Computed values

BeZn3Te4 in I-42m, -1% biaxial strain in the (001) plane by OFR2 → calculated energy band gap 2.03 eV
HfTi2Te3H6 in Cm by HSE → calculated energy band gap 0.35 eV
GaAl₃S₃Se₃ in R3 by HSE → calculated energy band gap 2.02 eV
Mg₂CaSe₃ in P-3m1, on the lattice of CaMg2S3 by HSE → calculated energy band gap 3.02 eV
CdSrO₂ in R-3m by B3PW91 → calculated energy band gap 3.41 eV
Ga₂In₃N₄As in R3m by HISS → calculated energy band gap 0.00 eV
MoCdN₂ in P6₃mc, on the lattice of ZnMoN2 by HSE (remark: doubtful) → calculated energy band gap 0.32 eV
ScCdAsSe in R3m, on the lattice of CdYAsSe by PBEsol0 → calculated energy band gap 2.77 eV
Ti2NbSn in Fm-3m by r²SCAN → calculated energy band gap 0.00 eV
CuKO in I4/mmm by HISS → calculated energy band gap 3.45 eV
cinnabar-type HgSe in P3₂21 by rSCAN → calculated energy band gap 1.26 eV [measured: HgSe (F-43m): band gap 0.0 eV (zero-gap material)]
B2NP in R3m by HSE → calculated energy band gap 1.06 eV
SnWS₄ in P-6m2 by r2SCAN0 → calculated energy band gap 1.34 eV
GaTaMnC in P-3m1 by HSE → calculated energy band gap 0.00 eV
AgCdPO4 in I-4 by evGW0@r2SCAN → calculated energy band gap 4.04 eV
InAl3P4 in R3m, on the lattice of InAl3As4 by GW (G0W0 from PBEsol) → calculated energy band gap 1.96 eV